initially bare Cu(100), after adsorbing 11.8 H per nm², 1.01 nm² cell | r2SCAN+rVV10 (remark: from a provisional projection) | average ICOHP of the H-Cu bonds for added H coordinated to 3 Cu: -1.35 eV | mean ICOBI per H–Cu bond, added H with 3 Cu neighbours: 0.18